Relaxed structures from a DFT study of a Si dangling bond (backed by one Ge, one O and one Si) near the interface of HfO2/SiO2 on Si0.75Ge0.25(001) strained to Si

They can include metastable forms and reference structures, such as a clean host or a free molecule. Learned potentials proposed many of the starting structures, and made any amorphous part.

A reaction's end (Ge22H4Hf33O130Si100, charge +1, net moment 1 μB), relaxed in r2SCAN:
289
Lattice="10.8885 0 0 0 10.8885 0 1.0626 -0.3853 38.1647" pbc="T T T"
O 2.831 2.772 0.085
O 8.3 8.142 0.134
Si 4.04 3.866 0.223
Si 9.468 9.275 0.202
Si 1.583 1.755 0.326
Si 1.989 7.061 0.294
Si 4.057 9.395 0.279
Si 7.196 6.984 0.401
Si 7.495 1.808 0.486
Si 9.133 3.579 0.486
Ge 2.815 0.062 1.541
Si 0.233 8.14 1.5
Si 8.505 0.056 1.635
Si 5.667 2.777 1.607
Si 3.061 5.511 1.639
Ge 5.576 8.184 1.627
Ge 8.292 5.394 1.736
Ge 0.055 2.759 1.765
Si 4.282 1.38 2.936
Ge 1.545 4.218 2.996
Si 9.796 6.795 2.962
Si 1.507 9.527 2.968
Ge 7.007 9.619 2.966
Si 6.902 4.095 3.133
Si 4.324 6.812 3.109
Si 9.754 1.299 3.174
Ge 8.388 8.165 4.345
Si 5.599 0.046 4.371
Ge 2.919 2.741 4.354
Si 8.331 2.717 4.425
Si 0.188 5.513 4.435
Si 2.898 8.205 4.367
Si 0.245 -0.041 4.468
Si 5.636 5.477 4.512
Si 1.573 1.374 5.8
Si 6.96 1.372 5.753
Si 4.243 4.11 5.783
Si 9.717 4.1 5.776
Si 7.027 6.835 5.819
Si 1.552 6.861 5.756
Si 9.726 9.525 5.772
Si 4.27 9.554 5.765
Ge 8.34 0.006 7.135
Ge 5.596 2.722 7.145
Si 2.95 0.049 7.162
Si 11.079 2.737 7.154
Ge 2.889 5.485 7.159
Si 8.393 5.476 7.167
Si 5.641 8.198 7.16
Ge 11.053 8.156 7.171
Si 9.719 1.375 8.523
Si 1.52 4.11 8.544
Ge 6.983 4.126 8.542
Si 4.3 6.824 8.539
Ge 1.552 9.58 8.544
Si 4.273 1.378 8.584
Si 9.708 6.8 8.594
Si 6.99 9.538 8.557
Si 5.671 0.032 9.926
Si 11.017 0.015 9.916
Si 2.92 2.799 9.896
Si 5.609 5.471 9.944
Ge 2.945 8.179 9.949
Si 8.342 8.179 9.935
Ge 8.342 2.702 9.95
Si 11.075 5.451 9.95
Si 1.53 1.412 11.148
Si 9.685 4.117 11.293
Si 1.544 6.811 11.323
Si 6.963 6.834 11.288
Si 9.674 9.539 11.34
Si 4.353 9.566 11.281
Si 6.979 1.344 11.39
Si 4.274 4.118 11.351
Ge 2.934 0.103 12.504
Ge 11.03 2.672 12.579
Si 5.619 2.727 12.743
Ge 8.292 5.451 12.699
Si 2.96 5.553 12.709
Ge 5.663 8.198 12.745
Si 11.085 8.189 12.674
Si 8.312 -0.038 12.781
Ge 1.57 4.095 13.932
Si 1.626 9.601 13.883
Si 4.263 1.323 14.067
Si 9.736 1.29 14.06
Si 9.701 6.876 14.056
Si 6.919 4.084 14.163
Si 4.224 6.923 14.188
Ge 7.005 9.536 14.351
Si 2.637 2.487 15.248
Si 10.81 5.174 15.185
Si 0.525 0.18 15.306
Si 8.614 2.894 15.296
Si 3.245 8.774 15.352
Si 5.032 10.426 15.408
Si 5.813 5.764 15.457
Si 8.218 7.84 15.611
O 9.709 4.061 15.727
O 1.536 1.389 15.756
O 7.06 6.733 15.899
O 3.1 3.263 16.599
O 8.151 2.14 16.675
O 11.18 10.257 16.724
H 5.267 -0.027 16.816
O 2.462 8.647 16.828
O 5.086 5.443 16.884
H 10.679 5.885 17.086
O 8.907 8.036 17.118
Si 1.295 9.397 17.684
O 6.488 3.587 18.001
Si 2.647 3.344 18.143
O 10.236 5.92 18.052
Si 7.839 2.716 18.153
O 1.099 3.929 18.246
Si 5.324 4.678 18.279
Si 9.798 7.579 18.376
O 11.227 8.288 18.401
O 9.226 3.502 18.599
O 2.73 1.886 18.792
O 3.847 4.221 18.808
O 1.984 10.275 18.845
Si 10.554 4.392 18.853
O 7.426 1.552 19.163
O 5.969 5.584 19.452
Si 2.089 0.746 19.726
O 9.026 7.624 19.792
O 0.585 1.279 20.067
O 6.67 10.074 20.135
Si 7.533 0.548 20.421
O 10.687 4.798 20.372
O 9.137 0.264 20.546
Si 6.395 5.192 20.973
O 2.938 0.537 21.07
Si 10.384 1.026 21.215
O 7.839 4.527 21.227
Si 9.214 7.968 21.399
Hf 5.998 8.81 21.484
O 5.292 4.157 21.591
O 6.4 6.666 21.669
O 10.401 8.933 21.677
O 7.103 1.187 21.828
O 3.255 5.742 21.818
O 10.03 2.421 22.035
Hf 9.702 4.45 22.033
O 4.149 8.218 22.009
O 7.879 8.574 22.194
O 2.871 3.121 22.328
O 9.334 6.573 22.259
O 1.554 7.68 22.303
Si 3.897 4.355 22.355
O 10.992 0.258 22.504
Si 3.022 7.174 22.521
O 5.387 10.276 22.746
Hf 3.165 1.021 22.983
O 11.3 4.8 23.297
Hf 0.694 9.215 23.273
Hf 7.581 6.641 23.507
O 2.575 9.934 23.454
Hf 6.588 0.838 23.719
O 4.92 1.958 23.758
O 1.581 1.797 23.877
O 3.843 4.596 24.008
O 6.478 5.009 23.974
Hf 10.434 1.517 24.141
O 8.867 4.847 24.092
O 8.414 1.977 24.164
O 3.357 7.204 24.195
O 5.884 7.62 24.192
Hf 1.85 3.813 24.337
Hf 4.435 9.188 24.299
O 11.465 7.814 24.808
Hf 10.434 6.021 24.898
O 10.64 10.58 24.898
O 8.737 7.443 24.95
Hf 5.042 5.916 25.144
O 6.217 10.139 25.062
O 3.714 0.329 25.203
Hf 7.5 3.596 25.178
O 11.005 3.064 25.417
O 1.386 5.47 25.618
O 6.593 1.663 25.717
Hf 4.551 2.189 25.9
O 2.721 2.992 26.051
O 5.588 4.003 26.077
Hf 2.158 7.305 26.171
O 3.718 8.762 26.192
O 6.704 6.256 26.474
O 3.761 6.014 26.662
O 8.599 9.755 26.685
O 9.796 5.98 26.766
Hf 6.812 -0.265 26.936
O 1.454 0.76 27.001
Hf 8.299 7.575 26.953
O 1.28 9.102 27.025
Hf 10.517 10.402 26.958
O 8 3.746 27.062
Hf 3.013 10.459 27.07
O 9.922 1.439 27.183
Hf 0.939 2.699 27.324
O 4.696 0.859 27.506
O 6.498 8.789 27.719
Hf 6.513 4.902 28.053
O 1.946 6.888 28.226
O 9.974 7.931 28.179
O 7.269 1.116 28.356
O 10.391 3.898 28.358
Hf 8.879 2.478 28.54
O 2.248 3.77 28.473
O 4.911 3.638 28.59
Hf 3.377 5.454 28.652
O 8.024 6.162 28.702
Hf 9.956 5.837 28.917
O 5.226 6.363 29.003
O 2.766 9.71 29.023
O 10.619 10.319 29.033
Hf 0.834 8.496 29.141
Hf 5.602 1.865 29.37
O 0.923 1.851 29.497
O 7.302 3.458 29.559
Hf 5.764 8.306 29.554
O 5.411 10.464 29.813
O 3.73 1.491 30.048
O 11.071 6.92 30.271
O 9.28 1.869 30.431
Hf 2.354 2.951 30.36
O 2.905 5.093 30.534
O 7.38 8.183 30.528
Hf 10.899 0.475 30.748
Hf 3.608 10.346 30.679
O 9.536 4.658 30.887
O 4.396 8.452 31.043
O 0.915 9.346 31.046
O 5.848 2.495 31.393
Hf 7.928 3.233 31.557
O 1.945 0.845 31.753
O 1.049 3.674 31.805
Si 10.572 4.492 32.109
Si 7.706 8.386 32.098
O 3.495 3.364 32.226
O 7.066 4.916 32.224
Hf 11.159 7.855 32.306
O 9.876 0.079 32.433
O 2.388 7.198 32.417
O 9.167 7.824 32.362
O 7.458 9.935 32.464
Hf 2.51 5.17 32.618
Si 4.828 2.587 32.67
O 7.799 1.689 32.78
O 11.229 5.799 32.779
O 6.49 7.576 32.911
O 3.206 9.824 32.852
O 4.26 1.101 33.034
Si 8.401 0.23 33.077
Si 2.745 0.463 33.144
O 4.714 5.927 33.092
Hf 4.047 7.936 33.122
O 9.742 3.575 33.202
Si 6.364 5.922 33.242
O 5.433 3.309 34.002
O 11.19 8.711 34.092
O 1.917 0.769 34.459
O 2.428 5.174 34.578
O 8.252 0.049 34.7
O 7.173 5.822 34.656
Si 9.965 3.421 34.867
O 3.406 7.586 34.974
O 11.493 2.873 35.201
O 8.772 2.493 35.405
O 9.627 4.9 35.409
O 9.247 7.456 35.395
O 3.476 2.531 35.477
Si 5.103 2.785 35.529
Si 10.746 8.124 35.522
Si 1.942 1.952 35.579
Si 8.478 6.046 35.61
Si 2.426 6.425 35.6
Si 7.792 1.225 35.707
O 6.179 1.551 35.662
O 11.808 6.959 35.881
O 5.435 3.78 36.782
O 10.805 9.199 36.771
O 1.842 1.266 37.043
O 2.834 5.852 37.07
O 7.865 5.969 37.113
O 8.114 0.763 37.212
H 5.773 9.584 37.238
H 10.697 3.633 37.335
O 4.003 7.913 37.972

A reaction's end (Ge22H4Hf33O130Si100, charge +1, net moment 1 μB), relaxed in r2SCAN:
289
Lattice="10.8885 0 0 0 10.8885 0 1.0626 -0.3853 38.1647" pbc="T T T"
O 2.84 2.77 0.082
O 8.308 8.14 0.132
Si 4.047 3.866 0.222
Si 9.475 9.273 0.204
Si 1.591 1.753 0.325
Si 1.996 7.06 0.294
Si 4.066 9.393 0.277
Si 7.204 6.982 0.401
Si 7.502 1.806 0.486
Si 9.141 3.577 0.484
Ge 2.823 0.06 1.539
Si 0.241 8.139 1.5
Si 8.512 0.055 1.635
Si 5.675 2.776 1.606
Si 3.069 5.509 1.639
Ge 5.584 8.183 1.626
Ge 8.301 5.392 1.735
Ge 0.064 2.757 1.763
Si 4.29 1.378 2.935
Ge 1.553 4.215 2.994
Si 9.805 6.793 2.962
Si 1.516 9.525 2.968
Ge 7.014 9.617 2.965
Si 6.911 4.094 3.133
Si 4.332 6.811 3.108
Si 9.762 1.297 3.173
Ge 8.396 8.164 4.344
Si 5.608 0.044 4.371
Ge 2.927 2.739 4.353
Si 8.34 2.715 4.425
Si 0.198 5.51 4.435
Si 2.907 8.203 4.367
Si 0.253 -0.043 4.466
Si 5.646 5.476 4.511
Si 1.582 1.371 5.798
Si 6.97 1.37 5.752
Si 4.252 4.109 5.781
Si 9.727 4.097 5.776
Si 7.036 6.834 5.819
Si 1.563 6.858 5.755
Si 9.735 9.523 5.771
Si 4.28 9.551 5.765
Ge 8.35 0.005 7.135
Ge 5.604 2.721 7.141
Si 2.958 0.046 7.16
Si 0.201 2.733 7.155
Ge 2.901 5.484 7.16
Si 8.403 5.474 7.166
Si 5.651 8.196 7.161
Ge 11.061 8.152 7.168
Si 9.729 1.372 8.526
Si 1.531 4.109 8.542
Ge 6.99 4.124 8.539
Si 4.313 6.821 8.544
Ge 1.561 9.574 8.539
Si 4.283 1.375 8.58
Si 9.716 6.799 8.594
Si 7.002 9.536 8.557
Si 5.681 0.031 9.922
Si 11.026 0.004 9.916
Ge 8.35 2.704 9.947
Si 2.932 2.797 9.893
Si 5.627 5.47 9.95
Si 11.087 5.45 9.948
Ge 2.952 8.176 9.948
Si 8.352 8.178 9.938
Si 1.545 1.403 11.137
Si 9.692 4.121 11.289
Si 1.551 6.81 11.325
Si 6.984 6.829 11.299
Si 9.685 9.531 11.348
Si 4.364 9.563 11.274
Si 6.989 1.344 11.386
Si 4.286 4.115 11.35
Ge 2.949 0.101 12.499
Ge 11.028 2.656 12.554
Si 5.635 2.729 12.743
Si 2.969 5.549 12.706
Ge 8.331 5.468 12.717
Ge 5.668 8.196 12.74
Si 11.093 8.179 12.69
Si 8.317 -0.04 12.777
Ge 1.569 4.072 13.897
Si 1.639 9.602 13.878
Si 4.289 1.31 14.064
Si 9.742 1.292 14.051
Si 9.748 6.863 14.114
Si 6.939 4.094 14.154
Si 4.226 6.924 14.187
Ge 7.016 9.525 14.341
Si 2.643 2.47 15.206
Si 10.856 5.151 15.238
Si 0.528 0.18 15.294
Si 8.626 2.901 15.29
Si 5.828 5.771 15.442
Si 3.244 8.775 15.361
Si 5.047 10.413 15.411
Si 8.229 7.852 15.626
O 1.544 1.388 15.757
O 9.729 4.048 15.758
O 7.065 6.742 15.896
O 8.121 2.127 16.646
O 3.089 3.276 16.57
O 11.164 10.253 16.702
H 5.285 -0.031 16.815
O 2.451 8.649 16.831
O 5.097 5.437 16.871
H 1.011 4.654 17.135
O 8.864 8.126 17.125
Si 1.258 9.381 17.675
O 6.428 3.525 18.002
O 1.057 4.154 18.035
Si 7.798 2.675 18.129
Si 2.677 3.374 18.107
O 9.989 5.954 18.149
Si 5.337 4.682 18.265
Si 9.747 7.564 18.364
O 11.198 8.272 18.383
O 9.167 3.478 18.582
O 2.537 1.981 18.817
O 3.838 4.247 18.795
Si 10.353 4.541 18.824
O 1.951 10.306 18.811
O 7.421 1.498 19.133
O 5.993 5.569 19.437
Si 1.994 0.751 19.727
O 8.974 7.768 19.79
O 11.371 1.233 20.066
O 6.611 10.078 20.157
O 10.759 4.638 20.345
Si 7.471 0.552 20.437
O 9.059 0.246 20.644
O 2.881 0.572 21.047
Si 6.413 5.185 20.965
O 7.86 4.519 21.202
Si 10.326 1.015 21.259
Si 9.192 8.007 21.39
Hf 5.984 8.796 21.501
O 5.297 4.161 21.58
O 6.406 6.658 21.657
O 10.388 8.945 21.721
O 7.007 1.244 21.808
O 3.254 5.744 21.817
Hf 9.727 4.456 22.021
O 4.133 8.216 22.001
O 10.006 2.42 22.076
O 9.319 6.576 22.205
O 7.863 8.585 22.227
O 2.874 3.127 22.324
O 1.542 7.674 22.318
Si 3.904 4.359 22.353
O 10.985 0.265 22.531
Si 3.011 7.173 22.525
O 5.363 10.282 22.75
Hf 3.153 1.022 22.971
O 11.313 4.813 23.288
Hf 0.687 9.216 23.295
O 2.573 9.941 23.447
Hf 7.593 6.646 23.496
Hf 6.568 0.845 23.713
O 4.899 1.96 23.765
O 1.582 1.802 23.882
O 3.85 4.601 24.005
O 6.487 5.014 23.968
O 8.878 4.843 24.077
Hf 10.43 1.518 24.166
O 8.405 1.957 24.168
O 3.356 7.208 24.198
O 5.884 7.623 24.174
Hf 1.857 3.817 24.334
Hf 4.427 9.194 24.306
O 11.464 7.808 24.825
Hf 10.439 6.011 24.908
O 8.746 7.434 24.947
O 10.651 10.575 24.913
Hf 5.048 5.922 25.139
O 6.213 10.14 25.061
O 3.708 0.326 25.212
Hf 7.501 3.594 25.169
O 11.006 3.081 25.417
O 1.394 5.467 25.621
O 6.582 1.666 25.713
Hf 4.547 2.19 25.905
O 2.719 2.998 26.052
O 5.592 4.006 26.069
Hf 2.162 7.303 26.178
O 3.719 8.761 26.2
O 6.707 6.261 26.47
O 3.769 6.014 26.661
O 8.6 9.753 26.682
O 9.798 5.976 26.772
Hf 6.813 -0.267 26.932
O 1.455 0.764 27.009
Hf 8.303 7.574 26.951
O 1.283 9.104 27.033
Hf 10.518 10.399 26.968
O 8.003 3.745 27.053
Hf 3.014 10.46 27.077
O 9.922 1.44 27.171
Hf 0.942 2.703 27.326
O 4.698 0.858 27.51
O 6.501 8.789 27.718
Hf 6.515 4.901 28.045
O 1.952 6.887 28.231
O 9.978 7.932 28.179
O 7.273 1.116 28.35
O 10.392 3.898 28.359
Hf 8.88 2.477 28.536
O 2.251 3.77 28.475
O 4.915 3.634 28.578
Hf 3.383 5.452 28.652
O 8.025 6.163 28.699
Hf 9.956 5.836 28.921
O 5.231 6.36 29.003
O 2.768 9.71 29.032
O 10.618 10.32 29.039
Hf 0.837 8.495 29.146
Hf 5.605 1.863 29.367
O 0.923 1.853 29.499
O 7.305 3.459 29.553
Hf 5.769 8.303 29.553
O 5.418 10.464 29.813
O 3.734 1.491 30.047
O 11.073 6.918 30.272
O 9.28 1.869 30.428
Hf 2.356 2.949 30.362
O 2.914 5.089 30.534
O 7.385 8.18 30.528
Hf 3.618 10.347 30.681
Hf 10.901 0.476 30.752
O 9.538 4.659 30.886
O 4.403 8.451 31.043
O 0.911 9.346 31.05
O 5.849 2.499 31.389
Hf 7.929 3.233 31.554
O 1.949 0.845 31.753
O 1.051 3.675 31.805
Si 10.574 4.492 32.109
Si 7.71 8.386 32.098
O 3.496 3.361 32.229
O 7.07 4.917 32.222
Hf 11.162 7.854 32.31
O 9.877 0.084 32.435
O 2.391 7.196 32.415
O 9.17 7.824 32.364
O 7.461 9.936 32.461
Hf 2.513 5.169 32.618
Si 4.832 2.587 32.669
O 7.798 1.69 32.777
O 11.232 5.798 32.78
O 6.494 7.576 32.911
O 3.21 9.822 32.85
O 4.265 1.098 33.029
Si 8.401 0.231 33.076
Si 2.749 0.462 33.144
O 4.718 5.926 33.092
Hf 4.051 7.935 33.122
O 9.744 3.573 33.201
Si 6.368 5.922 33.242
O 5.438 3.307 34
O 11.194 8.711 34.094
O 1.923 0.768 34.459
O 2.432 5.173 34.577
O 8.251 0.048 34.698
O 7.179 5.821 34.654
Si 9.968 3.419 34.866
O 3.409 7.586 34.973
O 11.497 2.871 35.199
O 8.776 2.492 35.404
O 9.632 4.899 35.407
O 9.252 7.455 35.395
O 3.48 2.532 35.474
Si 5.107 2.786 35.528
Si 10.75 8.124 35.523
Si 1.947 1.952 35.578
Si 8.483 6.045 35.61
Si 2.43 6.425 35.6
Si 7.795 1.224 35.708
O 6.182 1.551 35.663
O 11.812 6.957 35.88
O 5.44 3.781 36.78
O 10.811 9.198 36.772
O 1.849 1.265 37.042
O 2.839 5.851 37.069
O 7.871 5.967 37.113
O 8.119 0.762 37.212
H 5.781 9.582 37.236
H 10.704 3.63 37.333
O 4.012 7.911 37.97

A reaction's end (Ge22H4Hf33O130Si100, charge +1, net moment 1 μB), relaxed in HSE06:
289
Lattice="10.8885 0 0 0 10.8885 0 1.0626 -0.3853 38.1647" pbc="T T T"
O 2.833 2.761 0.108
Si 4.038 3.854 0.237
O 8.303 8.137 0.159
Si 9.469 9.266 0.216
Si 1.587 1.743 0.339
Si 1.99 7.063 0.3
Si 4.056 9.393 0.29
Si 7.196 6.982 0.413
Si 7.489 1.8 0.504
Si 9.123 3.565 0.506
Si 0.235 8.135 1.511
Si 8.504 0.048 1.643
Ge 2.815 0.056 1.558
Si 5.663 2.771 1.623
Si 3.059 5.506 1.641
Ge 5.572 8.179 1.637
Ge 8.288 5.387 1.748
Ge 0.052 2.749 1.773
Si 4.282 1.373 2.949
Ge 1.542 4.214 2.997
Si 9.798 6.788 2.968
Si 1.504 9.52 2.979
Ge 7.004 9.614 2.974
Si 6.898 4.089 3.144
Si 4.321 6.802 3.116
Si 9.751 1.288 3.182
Ge 8.388 8.158 4.347
Si 5.598 0.04 4.378
Ge 2.915 2.737 4.357
Si 8.33 2.711 4.427
Si 0.186 5.506 4.439
Si 2.897 8.198 4.371
Si 5.634 5.471 4.52
Si 0.243 10.84 4.475
Si 1.571 1.369 5.802
Si 6.959 1.367 5.753
Si 4.24 4.105 5.785
Si 9.716 4.093 5.776
Si 7.026 6.83 5.823
Si 1.55 6.856 5.754
Si 4.269 9.547 5.767
Si 9.724 9.518 5.774
Ge 8.338 0.001 7.133
Ge 5.594 2.717 7.143
Si 2.95 0.044 7.16
Si 11.078 2.731 7.153
Ge 2.885 5.48 7.157
Si 8.393 5.47 7.165
Ge 11.052 8.149 7.17
Si 5.64 8.193 7.159
Si 9.718 1.37 8.519
Si 1.518 4.104 8.541
Ge 6.981 4.121 8.538
Si 4.299 6.819 8.535
Ge 1.552 9.576 8.54
Si 4.271 1.371 8.582
Si 9.706 6.793 8.592
Si 6.989 9.532 8.555
Si 5.671 0.027 9.921
Si 11.015 0.01 9.908
Ge 8.342 2.697 9.945
Si 2.92 2.795 9.889
Si 11.076 5.446 9.945
Si 5.606 5.467 9.935
Ge 2.946 8.176 9.944
Si 8.341 8.175 9.928
Si 1.528 1.407 11.134
Si 4.274 4.114 11.341
Si 9.686 4.113 11.284
Si 1.543 6.807 11.315
Si 6.96 6.829 11.273
Si 9.674 9.535 11.33
Si 4.355 9.562 11.274
Si 6.977 1.339 11.385
Ge 2.934 0.102 12.491
Ge 11.031 2.666 12.565
Si 5.617 2.725 12.732
Ge 8.289 5.451 12.681
Si 2.966 5.554 12.695
Ge 5.665 8.193 12.734
Si 11.084 8.186 12.662
Si 8.314 -0.042 12.768
Ge 1.58 4.086 13.908
Si 1.627 9.595 13.869
Si 9.736 1.285 14.047
Si 9.699 6.872 14.039
Si 4.264 1.319 14.054
Si 6.92 4.084 14.144
Si 4.228 6.919 14.179
Ge 7.009 9.529 14.335
Si 10.809 5.165 15.148
Si 2.638 2.483 15.233
Si 0.528 0.178 15.286
Si 8.613 2.895 15.275
Si 3.25 8.774 15.333
Si 5.82 5.76 15.445
Si 5.036 10.421 15.386
Si 8.22 7.835 15.599
O 1.535 1.388 15.727
O 9.71 4.059 15.695
O 7.063 6.73 15.884
O 3.086 3.258 16.587
O 8.146 2.151 16.656
O 11.192 10.261 16.707
H 5.273 -0.037 16.794
O 2.475 8.659 16.813
O 5.104 5.427 16.872
H 10.666 5.891 17.11
O 8.909 8.031 17.107
Si 1.305 9.404 17.666
O 6.487 3.575 18.012
O 10.242 5.927 18.049
Si 7.843 2.713 18.138
Si 2.641 3.345 18.13
O 1.1 3.94 18.241
Si 5.326 4.669 18.271
Si 9.803 7.593 18.365
O 11.235 8.292 18.374
O 9.227 3.508 18.574
O 2.711 1.891 18.782
O 3.847 4.215 18.787
Si 10.553 4.389 18.846
O 1.984 10.277 18.835
O 7.453 1.542 19.145
O 5.963 5.574 19.448
Si 2.082 0.747 19.716
O 9.045 7.641 19.784
O 0.577 1.265 20.063
O 6.668 10.078 20.122
Si 7.532 0.548 20.411
O 10.67 4.785 20.364
O 9.132 0.261 20.556
Si 6.383 5.194 20.971
O 2.933 0.551 21.058
Si 10.381 1.022 21.215
O 7.823 4.532 21.236
Si 9.213 7.966 21.395
Hf 5.993 8.809 21.465
O 5.278 4.169 21.593
O 6.386 6.668 21.662
O 10.389 8.927 21.705
O 7.092 1.189 21.811
O 3.244 5.754 21.827
O 10.029 2.418 22.032
Hf 9.69 4.45 22.031
O 4.151 8.222 22.006
O 9.322 6.568 22.244
O 7.87 8.562 22.175
O 2.865 3.137 22.337
O 1.56 7.697 22.305
Si 3.888 4.369 22.361
O 10.991 0.26 22.503
Si 3.022 7.188 22.525
O 5.407 10.261 22.744
Hf 3.149 1.03 22.973
O 11.279 4.796 23.301
Hf 0.697 9.224 23.28
O 2.583 9.945 23.447
Hf 7.571 6.643 23.499
Hf 6.585 0.843 23.706
O 4.906 1.943 23.746
O 1.572 1.811 23.866
O 3.839 4.606 24.01
O 6.474 5.016 23.984
Hf 10.432 1.528 24.133
O 8.857 4.854 24.087
O 8.408 1.986 24.16
O 3.358 7.218 24.195
O 5.881 7.617 24.199
Hf 1.843 3.823 24.341
Hf 4.438 9.196 24.3
O 11.46 7.821 24.81
Hf 10.425 6.028 24.896
O 8.729 7.434 24.945
O 10.641 10.598 24.899
O 6.216 10.154 25.063
O 3.707 0.331 25.209
Hf 7.492 3.603 25.184
Hf 5.041 5.918 25.154
O 11.007 3.061 25.419
O 1.379 5.481 25.608
O 6.583 1.675 25.696
Hf 4.543 2.185 25.884
O 2.715 2.994 26.044
O 5.581 4.004 26.081
Hf 2.155 7.311 26.174
O 3.708 8.771 26.188
O 6.7 6.258 26.484
O 3.752 6.025 26.665
O 8.604 9.758 26.684
O 9.79 5.987 26.765
Hf 6.819 -0.259 26.934
O 1.455 0.764 27.011
Hf 8.3 7.574 26.954
O 1.279 9.11 27.031
Hf 10.522 10.416 26.96
O 7.986 3.749 27.07
Hf 3.012 10.462 27.078
O 9.926 1.448 27.197
Hf 0.936 2.7 27.331
O 4.695 0.875 27.5
O 6.507 8.804 27.725
Hf 6.513 4.911 28.064
O 1.942 6.891 28.224
O 9.975 7.925 28.18
O 7.262 1.13 28.347
O 10.386 3.904 28.359
Hf 8.874 2.487 28.546
O 2.248 3.771 28.475
O 4.914 3.66 28.612
Hf 3.377 5.457 28.654
O 8.026 6.17 28.703
Hf 9.958 5.846 28.916
O 5.218 6.38 29.004
O 2.767 9.713 29.032
O 10.621 10.318 29.03
Hf 0.831 8.5 29.141
Hf 5.599 1.873 29.372
O 0.92 1.858 29.51
O 7.301 3.46 29.569
Hf 5.768 8.32 29.559
O 5.406 10.471 29.804
O 3.732 1.499 30.052
O 11.068 6.925 30.27
O 9.27 1.862 30.428
Hf 2.354 2.958 30.365
O 2.894 5.091 30.532
O 7.38 8.202 30.538
Hf 10.894 0.474 30.748
Hf 3.612 10.357 30.684
O 9.545 4.642 30.909
O 0.9 9.347 31.045
O 4.409 8.472 31.053
O 5.855 2.488 31.403
Hf 7.931 3.232 31.566
O 1.946 0.839 31.755
O 1.062 3.675 31.821
Si 10.584 4.486 32.126
Si 7.715 8.395 32.104
O 3.51 3.376 32.218
O 7.071 4.912 32.244
Hf 11.162 7.854 32.31
O 9.879 0.086 32.436
O 2.4 7.202 32.42
O 9.174 7.832 32.358
O 7.469 9.939 32.481
Hf 2.519 5.177 32.621
Si 4.829 2.588 32.673
O 7.814 1.693 32.79
O 11.243 5.8 32.773
O 6.506 7.579 32.916
O 3.212 9.83 32.854
O 4.251 1.107 33.03
Si 8.411 0.235 33.087
Si 2.742 0.464 33.148
O 4.73 5.942 33.102
Hf 4.056 7.943 33.129
O 9.768 3.576 33.229
Si 6.378 5.93 33.253
O 5.424 3.299 34.012
O 11.184 8.703 34.1
O 1.918 0.773 34.461
O 2.44 5.189 34.578
O 8.263 0.053 34.709
O 7.185 5.832 34.665
Si 9.979 3.417 34.891
O 3.418 7.596 34.979
O 11.505 2.869 35.233
O 8.792 2.483 35.421
O 9.625 4.891 35.433
O 9.261 7.446 35.411
O 3.482 2.515 35.493
Si 5.106 2.773 35.538
Si 10.754 8.12 35.532
Si 1.95 1.941 35.595
Si 8.484 6.044 35.626
Si 2.441 6.436 35.602
Si 7.803 1.224 35.718
O 6.192 1.55 35.662
O 11.825 6.967 35.885
O 5.435 3.758 36.797
O 10.807 9.187 36.786
O 1.858 1.245 37.052
O 2.843 5.863 37.072
O 7.866 5.975 37.124
O 8.109 0.769 37.226
H 5.771 9.583 37.251
H 10.678 3.614 37.351
O 3.998 7.919 37.987
